Q: What does TASK give for missing O atom with N added, near the boundary of amorphous HfO2 on amorphous In3GaZn2O8 (in the amorphous HfO2, 0.0 Å away from interface 2) (remark: one site in one model; a metastable level in HSE06; includes a wider rearrangement of the stack; the same calculation in HSE06 missed its lab check)?
A: The transition level above valence band of amorphous In3GaZn2O8 (+2/+1) is 1.37 eV.

Q: What does rev-vdW-DF2 give for Ni(CO)4 on Si-terminated NiSi2(111) with 5.2 I atoms per nm² preadsorbed (surface cell area 1.15 nm²)?
A: The Ni-C bond length within the adsorbate is 1.81 Å and the C-O bond length within the adsorbate is 1.15 Å.

Task: estimate the LAK on r2SCAN geometries result for an O atom (bonded to 2 In and 2 Zn; 3.63 Å from the defect) at an O vacancy (charge +2; the missing O was bonded to 2 In and 2 Zn; nearest metals Zn at 1.7 Å, In at 2.2 Å, In at 2.3 Å, Zn at 2.9 Å and Zn at 3.2 Å) in amorphous oxide of In and Zn in the atomic ratio 1:2 (remark: such values missed their lab check; a learned potential made the glass; the sign means little, as η is near 1).
Answer: quadrupole coupling C_Q of ¹⁷O 1.83 MHz

Task: estimate the r2SCAN+rVV10 result for a top Fe atom (originally bonded to 5 Cl) carrying 1 en (en = ethylenediamine) on FeCl2(10-14) facet (1.50 nm² surface cell).
Answer: Bader charge of the Fe atom 1.32 e, total Bader charge of the ligands 0.19 e, outward displacement of the Fe atom 0.19 Å, length of the Fe atom's shortest bond to the surface 2.32 Å and number of the Fe atom's remaining bonds to the surface 5

Task: estimate the HSE06 ΔSCF result for a Ga atom (bonded to 5 O at 1.84 to 2.11 Å; 3.0 Å from the defect's centre; at the interface) at an O vacancy with added N (charge +3; spin moment 2 μB; 1.1 Å into the amorphous In3GaZn2O8 from the interface) in a stack of a-Al2O3-coated a-In3GaZn2O8 (remark: atoms' shifts narrowly missed their lab check; one small model of the interface; the mean of any spin-split line; includes a wider rearrangement of the stack; atoms move off their sites).
Answer: core-level Ga 2p binding-energy shift (relative to the mean line inside the amorphous In3GaZn2O8 without the defect) 1.20 eV

Task: estimate the r2SCAN+rVV10 on r2SCAN geometries result for the recoil ejection of Ge from the surface of oxygen-modified germanium (100) (starting surface: clean, p(2×2) asymmetric dimers, amount added: 0.8 atoms/nm²) (Ge pushed directly away from the surface along its normal, 2 Ge-Ge and 1 Ge-O bonds holding it, 0.07 Å beneath the uppermost atom, 1.28 nm² cell at 0 K) (remark: the same calculation in r2SCAN missed its lab check on differences between elements' cohesive energies).
Answer: frozen-atom removal energy (to take neutral Ge far away with every atom frozen) 5.91 eV

Task: estimate the HSE06 ΔSCF on r2SCAN geometries result for an O atom (neighbours Ga at 1.89 Å (which has 4 O), Zn at 2.03 Å (4 O), In at 2.23 Å (5 O), In at 2.39 Å (6 O)) in a-InGaZnO (In:Ga:Zn = 3:1:1) (defect-free, melt-quenched sample 5) (remark: not checked against measurements; a learned potential made the glass).
Answer: core-level O 1s binding-energy shift (relative to its element's mean in the defect-free film) 0.11 eV

Task: estimate the r2SCAN with a full core hole result for the mean spectrum of 8 random O atoms in amorphous oxide of Ga and Zn in the atomic ratio 2:1 (melt-quench model no. 3, without defects, 1 eV smearing, energy calibration from the experimental ZnO peak position) (remark: not checked against measurements; a learned potential made the glass).
Answer: peak cross-section of the O K-edge absorption (the only peak) 1.01 Mb

Task: estimate the HISS result for a silicon vacancy close to the Si(001)/Si3N4 interface (at a depth of 3.8 Å in the Si from interface 1, site bound to 4 Si, Fermi energy at the Si valence band edge, Si as reference state) (remark: one site in one model; the defect moves or rebonds away from this site; includes a wider rearrangement of the stack; not converged with the cell's size; not checked against measurements).
Answer: formation energy (charge -2) 5.49 eV

Task: estimate the PBEsol ΔSCF on HSE06 geometries result for a Ga atom (bonded to 3 N at 1.87 to 1.89 Å; 6.6 Å from the defect's centre; 1.0 Å into the GaN from the interface at the Ga face (0001) of GaN) at an O vacancy with added H (charge +3; 1.6 Å into the amorphous SiO2 from the interface at the Ga face (0001) of GaN) in a stack of SiO2 on the polar planes of GaN (remark: atoms' shifts narrowly missed their lab check; one small model of the interface; atoms move off their sites; the passivant doesn't stay bonded at the defect; a final state kept from drawing electrons into an empty level).
Answer: core-level Ga 2p binding-energy shift (relative to the mean line inside the GaN without the defect) 1.78 eV, initial-state part of the Ga 2p shift (relative to the mean line inside the GaN without the defect) 1.77 eV and final-state (screening) part of the Ga 2p shift (relative to the mean line inside the GaN without the defect) 0.01 eV

Task: estimate the HSE06 result for a complex of Ga-site B and N-site As in GaN (charge +1, spin 1/2, about Cs symmetry, nucleus: N with 1 B at 1.57 Å and 3 Ga at 2.01 to 2.06 Å, 2.87 Å from the atom with the most spin, mean of 3 alike).
Answer: isotropic ¹⁴N hyperfine coupling a 11.7 MHz, axial ¹⁴N hyperfine coupling b (A∥ = a + 2b) 4.63 MHz, quadrupole coupling eQVzz/h of ¹⁴N -0.95 MHz, field-gradient asymmetry η 0.45, net spin on the atom (in its Voronoi cell) 0.089 electrons and net s spin on the atom (in its PAW sphere) 0.005 electrons

Task: estimate the binary-encounter-Bethe (BEB) theory on G0W0 levels//ωB97X-D3(BJ) result for gaseous TiF(NMe2) (name: (dimethylamido)fluorotitanium) (remark: not checked against measurements).
Answer: electron-impact ionization rate coefficient (Maxwellian electrons, kT = 2 eV) 8.1e-16 m³/s, electron-impact ionization rate coefficient (Maxwellian electrons, kT = 3 eV) 4.4e-15 m³/s, electron-impact ionization rate coefficient (Maxwellian electrons, kT = 5 eV) 2.2e-14 m³/s and electron-impact ionization rate coefficient (Maxwellian electrons, kT = 10 eV) 1e-13 m³/s

Q: What does HSE06 give for a complex of a vacant N site and Al-site Zr in AlN (charge 0, spin 1, about Cs symmetry, nucleus: Zr with 4 N at 2.10 to 2.86 Å, part of the defect and with the most spin) (remark: hardly checked against measurements for such a metal; the orbital term is left out, and may be large; the isotropic part lacks core polarization)?
A: The axial ⁹¹Zr hyperfine coupling b (A∥ = a + 2b) is -6.88 MHz.

Task: estimate the r2SCAN result for a free-standing 1.12 nm thick (111) film of RuAl in Pm-3m, No. 221 (13-atomic-layer slab, Al termination on both surfaces, ordered O overlayer adsorbed on the upper one at a coverage of 6.5 atoms/nm²).
Answer: relaxed interlayer spacing (layers 1 and 2 from the top) 0.700 Å, relaxed interlayer spacing (layers 2 and 3 from the top) 1.029 Å and relaxed interlayer spacing (layers 3 and 4 from the top) 0.756 Å

Q: What does r2SCAN with semicore states give for an In atom (bonded to 6 O at 2.12 to 2.37 Å) in amorphous In2O3 (defect-free, quenched sample 6) (remark: such values missed their lab check, which had only other elements; a learned potential made the glass; the sign means little, as η is near 1)?
A: The quadrupole coupling C_Q of ¹¹⁵In is -122 MHz.

Q: What does r2SCAN+rVV10 give for tetragonal (P42/nmc) ZrO2 with Zn on 6.25% of the cation sites and W on 6.25% of the cation sites (stress-free, one quasi-random Zr28Zn2W2O64 cell) (remark: not checked against measurements)?
A: The shortest edge of the pseudocubic cell is 5.070 Å, the middle edge of the pseudocubic cell is 5.074 Å and the longest edge of the pseudocubic cell is 5.238 Å.